Simulation summary

## Cu<sub>3</sub>GdBa<sub>2</sub>O<sub>6</sub> (P4/mmm)
Boltzmann equation in r2SCAN+U results
remark: without scattering by spins
κ<sub>lat</sub> anisotropy (most conductive over least conductive direction) at T = 300 K calculated with r2SCAN+U: 2.51
r2SCAN+U phonon thermal conductivity at 300 K in the direction of poorest heat conduction: 2.04 W/(m K)
directionally averaged κ<sub>L</sub> at 300 K (BTE, r2SCAN+U): 4.10 W/(m K)

## In<sub>2</sub>MnF<sub>6</sub> (P-1)
Boltzmann equation in r2SCAN+U results
remark: without scattering by spins
κ<sub>lat</sub> anisotropy (most conductive over least conductive direction) at T = 300 K calculated with r2SCAN+U: 1.6
r2SCAN+U phonon thermal conductivity at 300 K in the direction of poorest heat conduction: 1.34 W/(m K)
directionally averaged κ<sub>L</sub> at 300 K (BTE, r2SCAN+U): 1.78 W/(m K)

## Pr2CuFeO6 (P21/c)
Boltzmann equation in r2SCAN+U results
remark: without scattering by spins
κ<sub>lat</sub> anisotropy (most conductive over least conductive direction) at T = 300 K calculated with r2SCAN+U: 1.32
r2SCAN+U phonon thermal conductivity at 300 K in the direction of poorest heat conduction: 4.41 W/(m K)
directionally averaged κ<sub>L</sub> at 300 K (BTE, r2SCAN+U): 5.17 W/(m K)

## CrMn<sub>2</sub>Pb<sub>2</sub>O<sub>9</sub> (P-1)
Boltzmann equation in r2SCAN+U results
remark: without scattering by spins
κ<sub>lat</sub> anisotropy (most conductive over least conductive direction) at T = 300 K calculated with r2SCAN+U: 6.85
r2SCAN+U phonon thermal conductivity at 300 K in the direction of poorest heat conduction: 0.38 W/(m K)
directionally averaged κ<sub>L</sub> at 300 K (BTE, r2SCAN+U): 1.48 W/(m K)